r²SCAN+rVV10 predicts that intermetallic Sc<sub>4</sub>PtNi<sub>2</sub>Sn (R-3m, rhombohedral) (same cell size and shape as Sc<sub>4</sub>PtNi<sub>2</sub>Ga) has a density of electronic states g(E) within roughly 0.2 eV on either side of the Fermi level of 0.629 states/eV per atom.

BLYP predicts that Mo2Co (I4/mcm) (-1.5% uniaxial strain along [110]) has a density of electronic states g(E) within roughly 0.2 eV on either side of the Fermi level of 1.120 states/eV per atom.

r2SCAN meta-GGA gives nickel iron gallium nitride (Ni<sub>2</sub>FeGaN) (P4/mmm, tetragonal) a density of electronic states g(E) within roughly 0.2 eV on either side of the Fermi level of 0.225 states/eV per atom, a spin polarization around the Fermi energy of 9.51 %, a Voigt–Reuss–Hill shear modulus of 85.30 GPa, a Young's modulus E in the Hill approximation of 223.9 GPa, an elastic stiffness c11 of 352.3 GPa and an elastic stiffness c12 of 129.0 GPa.

PBEsol+SOC predicts that intermetallic PdNi<sub>2</sub>AgIn<sub>2</sub> (Cmmm, orthorhombic) has a density of electronic states g(E) within roughly 0.2 eV on either side of the Fermi level of 0.602 states/eV per atom.